Task: estimate the r²SCAN+rVV10 result for an MFM capacitor at 0 V (ferroelectric: tetragonal P4mm BaTiO3 (001), both electrodes: Pt (001)) (25 cation planes thick, ending in TiO2, fcc Pt strained to fit the film, abrupt single-domain model) (remark: not checked against measurements).
Answer: out-of-plane strain in the film's middle (relative to the bulk at the same in-plane lattice) -0.5 % and mean out-of-plane polar cation-anion offset in the bulk 0.14 Å

Q: What does r²SCAN+rVV10 give for a P4mm PbTiO3(001) slab between two SrO-terminated SrRuO3(001) electrodes held at the same potential (17 cation planes thick, ending in TiO2, cubic perovskite SrRuO3 strained to fit the film, abrupt single-domain model) (remark: not checked against measurements)?
A: The out-of-plane strain in the film's middle (relative to the bulk at the same in-plane lattice) is -4.0 % and the mean out-of-plane polar cation-anion offset in the bulk is 0.41 Å.

Task: estimate the r²SCAN+rVV10 result for a P4mm BaTiO3(001) slab between two NiO2-terminated LaNiO3(001) electrodes held at the same potential (17 cation planes thick, ending in BaO, cubic perovskite LaNiO3 strained to fit the film, abrupt single-domain model) (remark: not checked against measurements).
Answer: out-of-plane strain in the film's middle (relative to the bulk at the same in-plane lattice) -0.9 % and mean out-of-plane polar cation-anion offset in the bulk 0.14 Å

Task: estimate the r²SCAN+rVV10 result for a short-circuited TiC(111)/Al0.67Sc0.33N(0001)/TiC(111) capacitor with a wurtzite film and C-terminated electrodes (8 cation planes thick, ordered alloy with zigzag chains of the rarer cation, rock-salt TiC strained to fit the film, single domain) (remark: not checked against measurements; the electrode is strained by up to 7.1%; an electrode reconstructed; an interface reacted).
Answer: out-of-plane strain in the film's middle (relative to the bulk at the same in-plane lattice) -0.7 %

Q: What does r²SCAN+rVV10 give for a shorted capacitor of tetragonal (P4mm) PbTiO3 (001) between SrO-ended SrMoO3(001) electrodes (17 cation planes thick, ending in TiO2, cubic perovskite SrMoO3 strained to fit the film, abrupt single-domain model) (remark: not checked against measurements)?
A: The out-of-plane strain in the film's middle (relative to the bulk at the same in-plane lattice) is -2.7 % and the mean out-of-plane polar cation-anion offset in the bulk is 0.41 Å.